compound; space group; system; expt.; method; result
mitrofanovite Pt3Te4; -; -; -; r2SCAN+rVV10; "highest plasma frequency of any direction 5.03 eV; mean plasma frequency within the layers 5.03 eV"
Na5SnSb4; Cmmm; -; -; r2SCAN+rVV10; volume 25.3 Å³ per atom
PaO2Br; Cmcm; -; -; r2SCAN, of the electrons alone, at long wavelengths; "refractive index 2.081; birefringence 0.237"
TiTaO4I; Pmm2; -; -; r2SCAN, of the electrons alone; "birefringence 0.338; refractive index 2.552"
Sr5Pb3TeBr14; Imm2; -; -; HSE06+D3; calculated band gap 3.02 eV
LaThTaO6; P321; -; -; DFT (r2SCAN); volume 14.7 Å³ per atom
Th3P4-type La3Se4; -; -; -; r2SCAN+rVV10; magnetic moment 0.00 μB per atom
LiSiAsSe; P3m1; -; -; DFT (r2SCAN); "density 3.58 g/cm³; cohesive energy 3.54 eV/atom"
sodium hexafluoroarsenate(V) (NaAsF6); P312; -; -; DFT (r2SCAN); static dielectric constant 3.9
delafossite copper indium oxide; -; -; -; an optimally tuned hybrid (PBE-based); "tuned share of exact exchange at short range 26.7 %; spread of the Wannier function that it's tuned on 1.08 Å²"
Cs2KAs; P63/mmc; -; -; r2SCAN+rVV10; magnetic moment 0.00 μB per atom
Cu2SnTe3; Pm; wavelength: 633, thickness: 10; -; r2SCAN, from the optical spectrum; plasma energy of the free electrons 3.54 eV
CaFe2P2; I4/mmm; -; -; DFT (r2SCAN); "density 4.43 g/cm³; energy above competing phases -48 meV/atom; cohesive energy 4.39 eV/atom; states at Fermi level 0.11 per eV per atom"
Zr2PTe2; P-3m1; -; -; DFT (PBEsol); resistivity at 300 K of a square wire 8 nm wide 49.9 μΩ cm
Bi2TeI; R-3m; -; -; r2SCAN+rVV10; formation energy -0.30 eV per atom
Ni2Ga3; P-3m1; -; -; DFT (r2SCAN); phonon-limited resistivity at 300 K 7.0 μΩ cm
HfZrCu; I4mm; -; -; DFT (r2SCAN); formation energy -0.14 eV per atom
Na2Ca(O2)2; C2/m; -; -; hybrid DFT (HSE06); calculated least direct gap 4.46 eV
rutile germanium(IV) oxide; -; -; -; derived from r2SCAN and from harmonic phonons (PBEsol); harmonic heat capacity per volume at 298 K by PBEsol 3.09 MJ/(m³·K)
NbBeSi; P63/mmc; -; -; PBEsol with the coupling to phonons; Sommerfeld coefficient γ 3.22 mJ/(mol K²)
GeSeS; Pmmn; -; -; r2SCAN+rVV10; "calculated Kane energy of the transition across the least direct gap 0.42 eV; calculated height of the onset of absorption above the band gap 0.83 eV"
AlNbN2; P63/mmc; -; -; the learned potential PET-MAD, at its own relaxed structure and not DFT's; "volume in a learned potential, at its own relaxed structure 9.43 Å³ per atom; formation energy in a learned potential, at its own relaxed structures -1.402 eV per atom; energy above rivals in a learned potential, at its own relaxed structures 75 meV per atom"
La2Ni3Bi4; P4mm; -; -; r2SCAN+rVV10; calculated band gap 0.00 eV
SrLu2Po4; P2/m; -; -; r2SCAN+rVV10; electron effective mass 0.36 electron masses
Ba2TiPoO6; R-3; -; -; r2SCAN, averaged at 300 K; mean hole mass 0.43 mₑ
V2GaAl5; P4/mmm; -; -; DFT (r2SCAN); root-mean-square Fermi velocity 2.42 10⁵ m/s
KLuInF7; Amm2; -; -; DFT (r2SCAN); "density 4.94 g/cm³; energy above competing phases 20 meV/atom; cohesive energy 4.89 eV/atom"
CsNaZrF6; F-43m; temperature: 300; -; DFT (r2SCAN); "share of the heat-carrying phonons' scattering that is by four-phonon collisions at 300 K by the Boltzmann equation in r2SCAN 22 %; free path beyond which half of the heat is carried at 300 K by the Boltzmann equation in r2SCAN 17.6 nm"
TaO2(ClO2); P21; -; -; DFT (r2SCAN); electronic permittivity 4.08
cadmium(II) telluride (CdTe); -; -; electron mass 0.096 m_e (zincblende, 298 K), hole mass 0.66 m_e (zincblende); DFT (r2SCAN); "electron mass in the lightest direction 0.101 mₑ; electron mass in the heaviest direction 0.101 mₑ; density-of-states mass of the electrons 0.095 mₑ; electrons' distance to the next band at their edge 3.91 eV; hole mass in the lightest direction 0.596 mₑ; hole mass in the heaviest direction 0.596 mₑ"
Na4PtH4; I4/m; -; -; r2SCAN+rVV10; "width of the clear window above the lowest plasmon 0.58 eV; width of the hyperbolic range of photon energy 0.00 eV; chroma C* 2; lightness L* 69; redness a* 1; yellowness b* -1"
LiTaN2; R-3m; -; -; r2SCAN+rVV10; "density-of-states mass of the electrons 1.43 mₑ; electron mass in the lightest direction 0.48 mₑ; electron mass in the heaviest direction 0.80 mₑ; electrons' distance to the next band at their edge 3.37 eV; density-of-states mass of the holes 3.51 mₑ; hole mass in the lightest direction 0.77 mₑ"